Computed values

r2SCAN+rVV10 gives 1T-PtTe₂(0001)/fcc Cu(110) a W_sep of 1.54 J m⁻², a smallest cross-interface atomic separation of 2.58 Å and an interfacial contact potential of -0.0414 eV.

r2SCAN+rVV10 predicts that tetragonal CuGaS₂(110)/orthorhombic YF₃(010) has a W_sep of 0.331 J m⁻², a smallest cross-interface atomic separation of 1.86 Å and an interface dipole of 0.625 eV.

r2SCAN+rVV10 with HSE06 band edges gives triclinic HfZrO₄(001) [baddeleyite (001)]/orthorhombic Bi₂TeO₆(010) a valence-band offset (film minus the substrate) of -0.434 eV and a conduction-band offset (film minus the substrate) of 1.97 eV.

HSE06 + spin-orbit coupling predicts that the junction between In₀.₁₈₇₅Al₀.₆₂₅Ga₀.₁₈₇₅N and AlGaN (62.5% Al) grown on Al₀.₆₂₅Ga₀.₃₇₅N(0001) (remark: this method failed a lab check: barrier for holes) has a valence-band offset (first layer minus the second layer) of 0.261 eV.

r2SCAN+rVV10 predicts that δ-NbN(100)/C49 ZrSi₂(021) has a W_sep of 1.75 J m⁻², a smallest cross-interface atomic separation of 2.25 Å and an interfacial contact potential of -1.67 eV.

r2SCAN+rVV10 gives double perovskite Ca₃WO₆(010)/rock-salt KF(100) a W_sep of 0.614 J m⁻², a smallest cross-interface atomic separation of 2.25 Å and an interface dipole of 2.14 eV.

r2SCAN+rVV10 predicts that the 2D heterostructure MgBr₂/HfNCl has an interface binding energy of 10.9 meV/Å², a van der Waals gap of 3.45 Å and an interface dipole of 0.0119 eV.

r2SCAN+rVV10 gives Cmc21 WP2(021) on P-4m2 InGaSb2(100) [zincblende (110)] (remark: this method failed a lab check: work of separation) a W_sep of 1.07 J m⁻².

r²SCAN gives Nb₅Ta₃Na₃K₅O₂₄ (P1) a total magnetic moment per atom of 0.00 Bohr magnetons per atom.

r2SCAN+rVV10 with HSE06 band edges gives tetragonal HgI₂(001)/cubic RbCaF₃(110), fit 3 a valence-band offset (film minus the substrate) of 3.34 eV and a conduction-band offset (film minus the substrate) of -3.61 eV.

r2SCAN+rVV10 with HSE06 band edges predicts that P43212 Cu2S(102) on P63mc CdS(10-10) has a valence-band offset (film minus the substrate) of 1.29 eV and a conduction-band offset (film minus the substrate) of 0.416 eV. As measured, the interface of CdS with Cu2S has a conduction band offset of 0 eV (in size, XPS).

r2SCAN+rVV10 gives δ-Ni₂Si(100)/cubic CsH(100) a smallest cross-interface atomic separation of 1.54 Å and an interface dipole of 3.57 eV.

r2SCAN+rVV10 with HSE06 band edges predicts that monolayer WSi2N4 on CuZn(110) (remark: this method failed a lab check: a barrier's change between two contacts, against spectra) has a barrier height ΦBn of 1.47 eV and a barrier height ΦBp of 1.22 eV.

r2SCAN+rVV10 predicts that I4/mmm TiAl3(112) on P-31m CaSb2O6(10-11), fit 4 has a smallest cross-interface atomic separation of 1.87 Å and an interface dipole of -0.0772 eV.

r2SCAN+rVV10 gives hexagonal Li₃P(10-11)/cubic BaSnO₃(100) a W_sep of 1.98 J m⁻², a smallest cross-interface atomic separation of 1.84 Å and an interface dipole of -1.39 eV.

r2SCAN+rVV10 gives rhombohedral CsICl₂(10-11)/monoclinic Ca₃V₂O₈(11-2) a W_sep of 0.491 J m⁻², a smallest cross-interface atomic separation of 2.14 Å and an interface dipole of 1.32 eV.

r2SCAN+rVV10 predicts that a film of Os(0001) on rhombohedral trifluoride-type AlF₃(01−12) has an interlayer distance at the interface of 2.14 Å.

r2SCAN+rVV10 gives bcc Li(111)/rhombohedral Zr₃O(0001) a W_sep of 1.82 J m⁻², a smallest cross-interface atomic separation of 2.80 Å and an interfacial contact potential of -1.49 eV.

r2SCAN+rVV10 with HSE06 band edges gives an anti-ThCr2Si2-type Gd₂BiO₂(101) contact on trigonal HfS₂(0001) (remark: this method failed a lab check: a barrier's change between two metals on one substrate; 4f levels left out) a barrier height ΦBn of 0.233 eV and a barrier height ΦBp of 1.61 eV.

r2SCAN+rVV10 predicts that Fm-3m Cu(111) on Fm-3m YH2(111) has a W_sep of 2.11 J m⁻², a smallest cross-interface atomic separation of 1.82 Å and an interfacial contact potential of 2.14 eV.

r2SCAN+rVV10 gives orthorhombic BaBr₂(001)/hexagonal WS₂(0001), fit 2 a W_sep of 0.261 J m⁻², a smallest cross-interface atomic separation of 3.25 Å and an interface dipole of 0.267 eV.

r²SCAN predicts that CaCu2O2 (I41/amd) has a shear modulus μ of 31 GPa and a Young's modulus of 83 GPa.

r2SCAN+rVV10 with HSE06 band edges predicts that orthorhombic Bi₂GeO₅(100)/hexagonal ZnO(11-20) has a valence-band offset (film minus the substrate) of -0.552 eV and a conduction-band offset (film minus the substrate) of 0.458 eV.

r²SCAN gives Ni₂Ti₂Si₃ (Cmcm) a ΔEf of -0.68 eV/atom.

r²SCAN predicts that CrTiC₂ (P6₃/mmc) has a bulk modulus B0 of 258 GPa.

HSE06 with r2SCAN's spin-orbit shift gives WTe2 on WSSe a calculated band gap of the bottom layer of 1.90 eV and a calculated band gap of the top layer of 1.14 eV.

r2SCAN+rVV10 with HSE06 band edges predicts that monoclinic Ba₃As₁₄(011)/trigonal La₂O₂Se(0001) has a valence-band offset (film minus the substrate) of 0.0668 eV and a conduction-band offset (film minus the substrate) of -1.44 eV.

r2SCAN+rVV10 gives antifluorite Na₂O(110)/tetragonal CuInS₂(110) a W_sep of 1.39 J m⁻², a smallest cross-interface atomic separation of 2.05 Å and an interface dipole of -2.81 eV.

r2SCAN+rVV10 gives cubic GeTe(100)/rhombohedral KHoS₂(10-14) a W_sep of 0.630 J m⁻², a smallest cross-interface atomic separation of 2.52 Å and an interface dipole of 1.12 eV.

r2SCAN+rVV10 predicts that TaN(10-10) (P-6m2)/monoclinic ZrO₂(110) has a smallest cross-interface atomic separation of 1.93 Å and an interface dipole of 2.12 eV.

r2SCAN+rVV10 with HSE06 band edges predicts that a cubic AuZn(110) contact on orthorhombic Ba₂ZnAs₂(010) (remark: this method failed a lab check: a barrier's change between two metals on one substrate) has a barrier height ΦBn of 0.406 eV and a barrier height ΦBp of 0.710 eV.

r2SCAN+rVV10 predicts that NiSi₂(111)/GaTe monolayer has a rigid work of separation of 0.295 J m⁻², an equilibrium interlayer distance deq of 3.29 Å, a WF of the contact of 4.79 eV and a sheet-induced vacuum level shift of -0.343 eV.